Simulation summary

monoclinic ordered Sn$_{0.5}$Ge$_{1.5}$SiN$_4$ [Pm, monoclinic], V$_{N}^{×}$ (site 2 of 8), 28-atom cell by r²SCANh (remark: doubtful: the moment doesn't fit the electron count, so bands are partly filled on this k-mesh) => computed largest energy gap near the Fermi level 0.833 eV, computed occupied-unoccupied gap 0.000 eV, total spin moment m$_s$ of the cell 0.750 Bohr magnetons, largest on-site spin moment 0.066 Bohr magnetons
trigonal ordered Cd$_{0.5}$Zn$_{0.5}$S [P3m1, trigonal], Se$_{S}$ (next to 1 Cd and 3 Zn), 1 in 18 by DFT (PBEsol) => computed largest energy gap near the Fermi level 1.303 eV, computed occupied-unoccupied gap 1.303 eV
orthorhombic ordered Sn$_{0.25}$Si$_{0.75}$O$_2$ [Cmmm, orthorhombic], H$_{i}^{×}$, 24-atom cell by DFT (PBE) => computed largest energy gap near the Fermi level 3.616 eV, computed occupied-unoccupied gap 0.000 eV
wurtzite AlN [P63mc] by HSE06@PBE => computed largest energy gap near the Fermi level 5.617 eV, computed occupied-unoccupied gap 5.617 eV [experiment: band gap 6.02 eV]
ZnO [F-43m] by PBE0@PBE => computed largest energy gap near the Fermi level 3.086 eV, computed occupied-unoccupied gap 3.086 eV [experiment: band gap 3.27 eV (zinc blende)]
orthorhombic ordered Ge$_{0.5}$Si$_{0.5}$O$_2$ [Pmn2$_1$, orthorhombic], N$_{O}$ (next to 1 Ge and 2 Si), 12.5% N by HSE06@PBE (remark: doubtful) => computed largest energy gap near the Fermi level 2.660 eV
tetragonal BiYO$_2$Te [I4mm, tetragonal], V$_{Bi}^{×}$, 25-atom cell by DFT (PBE) => computed largest energy gap near the Fermi level 1.660 eV, computed occupied-unoccupied gap 0.000 eV
HfSSe [P3m1], neutral Se vacancy, 27-atom cell by r²SCAN+D3(BJ) => computed largest energy gap near the Fermi level 1.365 eV, computed occupied-unoccupied gap 0.000 eV